DFT results

CaScIn6 intermetallic (#123)
functional: DFT (LDA)
remark: doubtful: it includes the strain energy of another functional's geometry
enthalpy of formation: -0.4 eV atom⁻¹

C9H5N (#2), P = 0.5 GPa
functional: HSE06+D3(BJ)
calculated band-gap energy: 3.8 eV

Sc2CuGa3 (P3m1)
functional: DFT (LDA)
electronic density of states near the Fermi level (within about 0.2 eV): 0.238 states/eV per atom

In3Ag2Co2Sb3 (P3m1)
functional: r2SCAN+SOC
volume per atom: 21 Å^3/atom